| Compound | Symmetry | Theory | CBM effective mass [mₑ] |
|---|---|---|---|
| LiNaTa2S6 | Amm2 | r2SCAN meta-GGA | 0.83 |